Computed values

[r²SCAN] ZrNb3 (Fm-3m): energy of formation = 0.09 eV per atom
[r²SCAN] Na2Pt2B (Pbam): energy of formation = -0.44 eV per atom
[r²SCAN] NaLaTa2O7 (I-4m2): energy of formation = -3.18 eV per atom
[GGA-PBEsol] CaPtSi (I41md): energy of formation = -0.96 eV per atom
[r²SCAN] TiH (Fm-3m): energy of formation = -0.36 eV per atom
[r²SCAN] La2GeF2 (P-3m1): energy of formation = -2.80 eV per atom
[r²SCAN] NaVO2F2 (P21): energy of formation = -2.82 eV per atom
[r2SCAN+rVV10] SnO (Cmcm): energy of formation = -1.36 eV per atom [observed: SnO (P4/nmm): formation enthalpy -68.4 kcal/mol (single crystal, 298 K)]
[r2SCAN+rVV10] Mg2SbN (P63/mmc): energy of formation = -0.70 eV per atom
[r2SCAN+rVV10] tetragonal ZrOS (P4/nmm): energy of formation = -2.84 eV per atom
[r²SCAN] In2(CN2)3 (R-3c): energy of formation = -0.04 eV per atom
[r²SCAN] Ag4TeSeS6 (Cm): energy of formation = -0.03 eV per atom
[r²SCAN] Nb3SbS6 (P6322): energy of formation = -1.10 eV per atom
[GGA-PBE] RbBi2F7 (Cmm2): energy of formation = -2.52 eV per atom
[r2SCAN+rVV10] Pb4SCl6 (Imm2): energy of formation = -1.29 eV per atom
[r2SCAN+rVV10] Y3C4Cl2 (C2/m): energy of formation = -1.13 eV per atom
[r2SCAN+D4] BiThO2(IO4) (Pc): energy of formation = -1.90 eV per atom
[GGA-PBEsol] Cs2Te2Br (I4/mmm): energy of formation = -1.10 eV per atom
[HSE] CdSbAsO6 (P312): energy of formation = -1.32 eV per atom
[r2SCAN+rVV10] AgYTe2 (P3m1): energy of formation = -1.05 eV per atom
[r2SCAN+rVV10] LiGe2O3(OH)3 (Cm): energy of formation = -1.66 eV per atom
[r2SCAN+rVV10] YNi4P2 (P42/mnm): energy of formation = -0.88 eV per atom
[r2SCAN+rVV10] ScAlTe (P4/nmm): energy of formation = -0.72 eV per atom
[r²SCAN] Li2InSn2 (I4/mmm): energy of formation = -0.17 eV per atom